Q: What does DFT (PBEsol) give for Rh on W's site at the 1/2⟨111⟩ edge dislocation in W (Im-3m) (Burgers vector 1/2⟨111⟩, line along ⟨112⟩, glide plane (110), one defect per 7.7 Å of line)?
A: The distance from the dislocation core center to the most stable site is 0.7 Å.